Within DFT-r2SCAN, orthorhombic Al1 Mo1 Nb2 (space group Immm, orthorhombic) is found to have an average volume per atom of 16.8 A^3/atom.